RPBE//rev-vdW-DF2 gives MoO2F2 adsorbed on Mo(110) precovered with 14.3 Zn per nm² (1.12 nm² cell) (remark: the same calculation in rev-vdW-DF2 missed its lab check on clean surfaces) a ΔE$_{ads}$ (negative for stable adsorption) of 0.04 eV.